Calculated properties

At the hybrid DFT (HSE06) level, the Ti–F complex (Ti_{Zr}–Fᵢ) in monoclinic ZrO₂ (#14) (charge -2, spin 1/2, about C1 symmetry, nucleus: O with 3 Zr at 2.13 to 2.20 Å and 1 Ti at 2.30 Å, 2.3 Å from the atom with the most spin) shows an isotropic ¹⁷O HFCC of -1.89 MHz, a uniaxial hyperfine constant b of the oxygen-17 nucleus (A∥ = a + 2b) of -1.54 MHz, a ¹⁷O quadrupolar coupling constant CQ of 0.69 MHz, a ηQ of 0.77, a local spin population from Voronoi analysis of 0.011 electrons and a spin-up minus spin-down p occupation in the atom's PAW sphere of 0.002 electrons.

According to PBEsol on HSE06 geometries, the In–Cu complex (In_{Hf}–Cuᵢ) in monoclinic HfO₂ (#14) (charge -1, spin 1/2, about C1 symmetry, nucleus: O with 1 Cu at 1.97 Å, 2 Hf at 2.07 to 2.12 Å and 1 In at 2.20 Å, 1.97 Å from the atom with the most spin) (remark: this charge is never the stable one) has an isotropic ¹⁷O HFCC of -29.7 MHz, a uniaxial hyperfine constant b of the oxygen-17 nucleus (A∥ = a + 2b) of -13.0 MHz, a ¹⁷O quadrupolar coupling constant CQ of -2.45 MHz and a local spin population from Voronoi analysis of 0.081 electrons.

At the hybrid DFT (HSE06) level, N on O's site next to Zr on Al's site in α-Al2O3 (R-3c) (charge -1, spin 1/2, about C1 symmetry, nucleus: O with 3 Al at 1.81 to 2.04 Å and 1 Zr at 2.22 Å, 2.22 Å from the atom with the most spin) shows an isotropic ¹⁷O HFCC of -8.84 MHz, a uniaxial hyperfine constant b of the oxygen-17 nucleus (A∥ = a + 2b) of -3.70 MHz, a local spin population from Voronoi analysis of 0.042 electrons, a s-projected spin magnetization within the atom's PAW sphere of 0.001 electrons and a spin-up minus spin-down p occupation in the atom's PAW sphere of 0.010 electrons.